Formula & Space group & Method & CIELAB lightness L* & a* (CIELAB colour) & CIELAB yellow-blue coordinate b* & CIE 1976 a,b chroma \\
\hline
Zr$_8$O$_3$N$_2$ & C2/m & r2SCAN meta-GGA & 74 & 0.00 & 2 & 2 \\
Li$_3$Al$_2$ & R$\bar{3}$m & r2SCAN meta-GGA & 79 & -4 & -4 & 5 \\
BaMnZnP & P4/nmm & r2SCAN+rVV10 & 69 & 2 & -2 & 2 \\
Mg$_6$IrAg$_2$ & P$\bar{3}$m1 & r2SCAN meta-GGA & 88 & 1 & 1 & 2 \\